Calculated properties

DFT-LDA predicts that tetragonal MgNaBN2 in I-4m2, no. 119 (uniaxially strained by -1.5% along [001]) has a computed band gap of 1.7 eV. HSE predicts that Ga3AlP3N in Amm2 has a computed band gap of 0.2 eV. HSE predicts that orthorhombic ZrHfCo4Ge4 in Cmmm, no. 65 has a computed band gap of 0.0 eV. SCAN+rVV10 predicts that monoclinic CdBaB2O5 in C2, no. 5 (at the lattice parameters of BaMgB2O5) has a computed band gap of 3.4 eV. DFT-LDA predicts that triclinic GaAlIn2B2As6 in P1, no. 1 has a computed band gap of 0.4 eV. GGA-PBEsol predicts that Cu4ZrS4 in I-42m has a computed band gap of 1.6 eV. HSE predicts that tetragonal Pt5IrNb2 in I4/mmm, no. 139 (uniaxially strained by -3% along [100]) has a computed band gap of 0.0 eV. HISS predicts that hexagonal Ti3Zr3Ge2As in P-62m, no. 189 ((0001) biaxial strain, ε = +1%) has a computed band gap of 0.0 eV. HSE gives orthorhombic ZnBeTe2 in Pmn21, no. 31 (uniaxially strained by +1.2% along [001]) a computed band gap of 2.7 eV. PBEsol+DMFT gives orthorhombic Co5Nb in Cmmm, no. 65 (at the lattice parameters of NbIr5) a computed band gap of 0.0 eV. optPBE-vdW gives monoclinic Rb4H2O2BrCl in Pm, no. 6 a computed band gap of 3.4 eV. HISS predicts that In2GaAs2Bi in Cm (on the lattice of In2GaAs2Sb) has a computed band gap of 0.0 eV. DFT-LDA gives orthorhombic Ag3Zr2Ge in Pmm2, no. 25 a computed band gap of 0.0 eV. GGA-PBEsol gives monoclinic AuGeAs2 in C2/m, no. 12 (pressurized to 20 GPa) a computed band gap of 0.0 eV. HISS predicts that cubic Cd3MgSe4 in P-43m, no. 215 has a computed band gap of 2.4 eV. HISS gives MnP-type vanadium(II) sulfide (strained +1.5% in shear between [001] and [100]) a computed band gap of 0.0 eV. rVV10 gives monoclinic Pt3TeS5 in Cm, no. 8 (uniaxially strained by -3% along [010]) a computed band gap of 0.0 eV. HSE gives orthorhombic Cu4NbTi in Immm, no. 71 a computed band gap of 0.0 eV. HSE predicts that tetragonal Cu3Ti2Mg in P4/mmm, no. 123 (at the lattice parameters of MgTi2Pd3) has a computed band gap of 0.0 eV. HSE06+D3 predicts that rhombohedral carbonyl sulphide in R3m, no. 160 has a computed band gap of 6.2 eV. optB88-vdW gives orthorhombic Ag2AsS3 in Imm2, no. 44 ((100) biaxial strain, ε = -3%) a computed band gap of 0.0 eV. r2SCAN+D3(BJ)+SOC gives tetragonal Cu2ZnY3 in P4/mmm, no. 123 a computed band gap of 0.0 eV. GW (G0W0 from r2SCAN) gives trigonal Cd7MgTe8 in P3m1, no. 156 a computed band gap of 1.9 eV. HSE gives hexagonal TiGe in P63/mmc, no. 194 a computed band gap of 0.0 eV.